First-principles data

CdCN<sub>2</sub> in R-3m
functional: vdW-DF3-opt1
electron band mass: 0.68 m0